Calculated properties

At the r2SCAN level, Zr₃O₃N₂ (No. 36) shows a spontaneous polarisation of 43.3 μC/cm², a switching barrier upper bound of 121 meV/atom, a polar well depth upper bound of 121 meV/atom, an ideal switching field upper bound of 48.2 MV/cm and a non-polar reference's energy above the crystal of 121 meV/atom. According to r2SCAN, LaMgON (No. 26) has a spontaneous polarisation of 54.3 μC/cm², a switching barrier upper bound of 67.3 meV/atom, a polar well depth upper bound of 67.3 meV/atom, an ideal switching field upper bound of 18.9 MV/cm and a non-polar reference's energy above the crystal of 67.3 meV/atom. At the r2SCAN level, Sr₈PtSi₂O₁₄ (No. 5) shows a spontaneous polarisation of 2.4 μC/cm², a switching barrier upper bound of 1.4 meV/atom, a polar well depth upper bound of 1.4 meV/atom, an ideal switching field upper bound of 13.0 MV/cm and a non-polar reference's energy above the crystal of 1.4 meV/atom. At the r2SCAN level, Ag₂ZnF₅ (No. 9) shows a spontaneous polarisation of 20.2 μC/cm², a switching barrier upper bound of 14.8 meV/atom, an ideal switching field upper bound of 16.0 MV/cm and a non-polar reference's energy above the crystal of 14.8 meV/atom. According to r2SCAN, LaNb3O9 (C2) has a spontaneous polarisation of 33.7 μC/cm², a switching barrier upper bound of 1.1 meV/atom, a polar well depth upper bound of 1.1 meV/atom, an ideal switching field upper bound of 1.1 MV/cm and a non-polar reference's energy above the crystal of 1.1 meV/atom. According to r2SCAN, MgZnO2 (Pmc21) has a spontaneous polarisation of 80.8 μC/cm², a switching barrier upper bound of 27.6 meV/atom, a polar well depth upper bound of -4.4 meV/atom, an ideal switching field upper bound of 17.6 MV/cm and a non-polar reference's energy above the crystal of 9.2 meV/atom. At the r2SCAN level, CsBeAsO₄ (No. 33) shows a spontaneous polarisation of 1.5 μC/cm², a switching barrier upper bound of 12.2 meV/atom, a polar well depth upper bound of 12.2 meV/atom, an ideal switching field upper bound of 128 MV/cm and a non-polar reference's energy above the crystal of 12.2 meV/atom. According to r2SCAN+U, CaCr2F10 (C2) has a spontaneous polarisation of 2.9 μC/cm² and a switching barrier upper bound of 10.1 meV/atom. At the r2SCAN level, GaAlN₂ (No. 156) shows a spontaneous polarisation of 135 μC/cm², a switching barrier upper bound of 212 meV/atom, a polar well depth upper bound of 212 meV/atom, an ideal switching field upper bound of 42.8 MV/cm and a non-polar reference's energy above the crystal of 212 meV/atom. According to r2SCAN+rVV10, BaTaNbS6 (P3) has a spontaneous polarisation of 17.6 μC/cm², a switching barrier upper bound of 18.1 meV/atom, a polar well depth upper bound of 18.1 meV/atom, an ideal switching field upper bound of 10.6 MV/cm and a non-polar reference's energy above the crystal of 18.1 meV/atom. At the r2SCAN level, LaSiBO₅ stillwellite (No. 152) shows a spontaneous polarisation of 0.0 μC/cm². According to r2SCAN, BaAlH₅ (No. 33) has a spontaneous polarisation of 7.8 μC/cm², a switching barrier upper bound of 6.4 meV/atom, a polar well depth upper bound of 6.4 meV/atom, an ideal switching field upper bound of 17.4 MV/cm and a non-polar reference's energy above the crystal of 6.4 meV/atom. According to r2SCAN, Sr4Sn4O11 (Pm) has a spontaneous polarisation of 2.7 μC/cm², a switching barrier upper bound of 18.1 meV/atom, a polar well depth upper bound of 18.1 meV/atom, an ideal switching field upper bound of 118 MV/cm and a non-polar reference's energy above the crystal of 18.1 meV/atom. At the r2SCAN+rVV10 level, Ba₂YInS₅ (No. 36) shows a spontaneous polarisation of 30.5 μC/cm², a switching barrier upper bound of 78.6 meV/atom, a polar well depth upper bound of 78.6 meV/atom, an ideal switching field upper bound of 55.7 MV/cm and a non-polar reference's energy above the crystal of 78.6 meV/atom. At the r2SCAN+rVV10 level, C₂H₈MnN₁₀ (No. 4) shows a spontaneous polarisation of 0.7 μC/cm², a switching barrier upper bound of 14.7 meV/atom, a polar well depth upper bound of 9.0 meV/atom and a non-polar reference's energy above the crystal of 9.0 meV/atom. According to r2SCAN+rVV10, Ta2O5 (C2/m) has a spontaneous polarisation of 0.0 μC/cm². At the r2SCAN level, Y2Cu2O5 (Pna21) shows a spontaneous polarisation of 0.3 μC/cm², a switching barrier upper bound of 21.6 meV/atom, a polar well depth upper bound of 21.6 meV/atom and a non-polar reference's energy above the crystal of 21.6 meV/atom. At the r2SCAN level, Ba₂HfF₈ (No. 8) shows a spontaneous polarisation of 17.1 μC/cm², a switching barrier upper bound of 29.4 meV/atom, a polar well depth upper bound of 29.4 meV/atom, an ideal switching field upper bound of 37.3 MV/cm and a non-polar reference's energy above the crystal of 29.4 meV/atom. At the r2SCAN level, α-CdP₂ shows a spontaneous polarisation of 28.6 μC/cm², a switching barrier upper bound of 174 meV/atom, a polar well depth upper bound of 174 meV/atom, an ideal switching field upper bound of 64.2 MV/cm and a non-polar reference's energy above the crystal of 174 meV/atom. At the r2SCAN level, NbO2F (Cc) shows a spontaneous polarisation of 30.7 μC/cm², a switching barrier upper bound of 3.7 meV/atom, a polar well depth upper bound of 3.7 meV/atom, an ideal switching field upper bound of 2.0 MV/cm and a non-polar reference's energy above the crystal of 3.7 meV/atom. At the r2SCAN level, Sr₃CaHf₄O₁₂ (No. 6) shows a spontaneous polarisation of 2.1 μC/cm², a switching barrier upper bound of 23.7 meV/atom, a polar well depth upper bound of 23.7 meV/atom, an ideal switching field upper bound of 204 MV/cm and a non-polar reference's energy above the crystal of 23.7 meV/atom. At the r2SCAN+rVV10 level, Sr₁₄Sn₃P₁₂ (No. 146) shows a spontaneous polarisation of 20.4 μC/cm², a switching barrier upper bound of 67.0 meV/atom, a polar well depth upper bound of 67.0 meV/atom, an ideal switching field upper bound of 30.7 MV/cm and a non-polar reference's energy above the crystal of 67.0 meV/atom. At the r2SCAN+U level, Na₄FeO₃ (No. 9) shows a spontaneous polarisation of 24.6 μC/cm² and a switching barrier upper bound of 17.9 meV/atom. At the r2SCAN level, batisite (Na₂BaTi₂Si₄O₁₄) (No. 46) shows a spontaneous polarisation of 24.6 μC/cm², a switching barrier upper bound of 19.0 meV/atom, a polar well depth upper bound of 19.0 meV/atom, an ideal switching field upper bound of 15.7 MV/cm and a non-polar reference's energy above the crystal of 19.0 meV/atom.